Simulation summary

Task: estimate the GGA-PBE result for ordered Na₀.₅Li₀.₅MnS₂ [Pm, #6] (biaxial ε_∥ = -1.5%, (001) plane).
Answer: density of states within about 0.2 eV of the Fermi energy 0.498 states/eV per atom, spin polarization P close to the Fermi level 99.99 %, max. atomic spin moment m_s 3.720 Bohr magnetons, strain-induced change in total energy 1.425 meV atom⁻¹ and half-trace of the in-plane stress tensor (compression negative) -0.747 GPa

Q: What does DFT-LDA give for TiMoS₂Te₂ [P3m1, #156]?
A: The density of states within about 0.2 eV of the Fermi energy is 0.456 states/eV per atom.